Task: estimate the rev-vdW-DF2//r2SCAN+rVV10 result for NH/α-quartz SiO2(0001), geminal silanol density 9.7 nm⁻² (coverage 0.70 per nm², reacted: NOH2 (with OH from the surface, on Si)) (remark: the same calculation in r2SCAN+rVV10 missed its lab check; other products may be lower).
Answer: reactive adsorption energy from the gas (negative if exothermic) -1.61 eV

Q: What does RPBE-D3//r2SCAN+rVV10 give for HCHO on OH/H-terminated Si(100)-(2×1), one of each per dimer, with the OH groups all on one side of the dimer row (coverage 0.85 per nm², reacted: its O on 1 Si, its C on 1 Si, inserted into a surface bond, and in the surface 1 Si-Si bond opened) (remark: not checked against measurements; other products may be lower)?
A: The reactive adsorption energy from the gas (negative if exothermic) is -1.58 eV.